Computed values

1. Li3InBi2 in I-42d, (110) surface: r2SCAN+rVV10 surface energy 0.51 J/m2
2. Cd1 Hg1 Ni2(1 0 1) in #43: r²SCAN (remark: perhaps lowered by a distortion) surface energy 1.06 J/m2
3. B20 RhSn(1 0 0): r²SCAN surface energy 1.10 J/m2
4. B1 Ni4 Si1(1 1 4) in #62, NSP calculation: r²SCAN surface energy 2.05 J/m2
5. Cs2 P2 Pd1(3 5 0) in #63: r2SCAN+rVV10 (remark: perhaps lowered by a distortion) surface energy 0.51 J/m2
6. Ta3Ru in P4/mmm, (110) surface: r²SCAN surface energy 2.91 J/m2
7. Ir1 Rh1 Sb2 Ta1 Y1(0 0 1) in #24: r²SCAN (remark: may be polar) surface energy 1.72 J/m2
8. Nd2 Pb1 S4(1 1 0) in #122: r²SCAN surface energy 0.63 J/m2
9. Ca1 La1 Ru1(1 1 4) in #123: r²SCAN surface energy 0.50 J/m2
10. Ba4 Pd1 Sb2(1 0 3) in #122: r2SCAN+rVV10 surface energy 0.64 J/m2
11. Li2In4AlAs3Se4 in C2, (010) surface: r2SCAN+rVV10 (remark: may be polar) surface energy 1.05 J/m2
12. Ga1 Sn2 Ta5(1 0 1) in #140: r²SCAN surface energy 1.83 J/m2
13. K1 Mg2 S2 Sc1 Se2(0001) in #164: r²SCAN surface energy 0.59 J/m2
14. Mg2Nb2Ag5In in P4mm, (110) surface: PBEsol surface energy 1.19 J/m2
15. LiTaO2 in P63/mmc, (0001) surface: r²SCAN (remark: may be polar) surface energy 2.17 J/m2
16. N4 Ni1 Sc6(1 1 0) in #139, NSP calculation: r²SCAN surface energy 1.30 J/m2